Calculated properties

WC gives cubic strontium chloride a calculated min. direct gap of 5.406 eV. Measurements on it find a band gap of 7.5 eV.
revTPSS predicts that TaV2B6 (R-3m) has an electronic DOS in a window of about ±0.4 eV centered on the Fermi energy of 0.419 states/eV per atom.
DFT (PBE) gives zinc-blende silicon carbide (-3% axial strain in the [001] direction) (remark: doubtful: the result may have an error that comes from the set-up or the analysis) an electron band mass of 0.30 m₀. Measurements on unstrained SiC (zincblende, F-43m) find an electron mass of 0.31 m_e.
AM05 gives GeSi3 (P3m1) ((0001) plane strained biaxially by +1.6%) an electron band mass of 0.28 m₀.
DFT (r2SCAN) predicts that ZrSiC2 (R3m) has an orientationally averaged effective hole mass (harmonic average) of 0.819 m₀.
DFT (PBEsol) predicts that zinc-blende BeS (F-43m) has an orientationally averaged effective hole mass (harmonic average) of 0.452 m₀.
PBE+D3 predicts that Na2HgO2 (I4/mmm) (under biaxial strain of -4.5% in the (001) plane, other dimensions fixed) has a calculated min. direct gap of 1.730 eV.
DFT (PBE) predicts that Li3Cu (Pm-3m) has an E_form of 0.01 eV/atom.
HSEsol predicts that zirconia (P42/nmc) (under an applied pressure of 5 GPa) has a calculated VBM–CBM gap of 5.67 eV. Experiment gives ZrO2 (tetragonal, P42/nmc) at ambient pressure a band gap of 5.8 eV.
DFT (PBEsol) predicts that Ni2Ga3 (P-3m1) (-1% biaxial strain in the (0001) plane) has a room-temperature resistivity of 6.6 μΩ-cm.
DFT (PBEsol) gives Ca3SbCl3 (Pm-3m) (remark: without LO-TO splitting) a highest Γ-point phonon frequency of 262 cm⁻¹.
PET-OMAD-S (machine-learned potential) predicts that B2PN (Pmc21) has a mean atomic volume of 8.6 Å³/atom.